First-principles data

* W2NiAl3 (space group R-3m), uniaxial strain ε = -1.5% along [0001]: PBEsol mean atomic volume 13.4 Å³ per atom
* Sc5Cr (space group Cmmm): HSE06 (remark: not the ground state) theoretical energy band gap 0.00 eV
* SrMgGaAl2 (space group Imm2): MS0 density of electronic states g(E) within roughly 0.2 eV on either side of the Fermi level 0.247 states/eV per atom
* PoTeCl2 (space group C2/m): optPBE-vdW hole effective mass (harmonic mean over directions) 1.694 m_e, polycrystalline shear modulus in the Voigt-Reuss-Hill approximation 6.82 GPa, VRH-averaged elastic modulus E 17.92 GPa, Γ-point frequency of the computational cell's topmost phonon branch 274.1 cm-1, energy relative to the composition-weighted average of PoCl and TeCl in their C2/m forms -2.011 meV per atom, ν (Hill average) 0.314
* MgNi (space group R-3m): PET-OMat-S (machine-learned potential) mean atomic volume 14.7 Å³ per atom
* MgLa2HfO6 (space group R-3): HSE06 theoretical direct gap E_g,dir 6.371 eV
* Ti3MoC2As2 (space group P3m1): RPA@r2SCAN ΔE_f -0.80 eV per atom
* PdAg3 (space group I4/mmm): LDA (VWN) (remark: doubtful) Fermi velocity averaged over the Fermi surface 10.10 10⁵ m/s
* In3AlP3Sb (space group Pmm2): PBEsol (remark: without LO-TO splitting) highest Γ-point phonon frequency 391 cm-1
* Rb2LiIrI6 (space group P-3m1), under an applied pressure of 2 GPa: PET-OMAD-S (machine-learned potential) (remark: without LO-TO splitting) highest Γ-point phonon frequency 278 cm-1
* MgLu3O (space group Pm-3m): OFR2 density of electronic states g(E) within roughly 0.4 eV on either side of the Fermi level 0.591 states/eV per atom
* RbAlBr3Cl3 (space group P1): PBEsol (remark: doubtful) hole effective mass (harmonic mean over directions) 5.840 m_e
* MgCdZn2S4 (space group I-42m): r2SCAN+D3(BJ) theoretical direct gap E_g,dir 2.615 eV
* Cs2ZnSnCl6 (space group Fm-3m): vdW-DF-cx theoretical energy band gap 1.92 eV
* TaNb3Se8 (space group R-3m): r2SCAN+D3(BJ) volumetric mass density 6.739 g/cm3, mean nearest-neighbour (NN) spacing 2.592 Å, a-axis length 6.959 Å, unit-cell parameter c 19.24 Å, average distance from Ta to its 6 nearest neighbors 2.587 Å, average distance from Nb to its 6 nearest neighbors 2.600 Å
* Ta2NbW5 (space group Pmm2): r²SCAN density of electronic states g(E) within roughly 0.2 eV on either side of the Fermi level 0.769 states/eV per atom